- YNiSb [F-43m, No. 216]: HSEsol formation energy -1.1 eV per atom
- ScWCu2C [R-3m]: r²SCAN net magnetic moment 0.0 μB per atom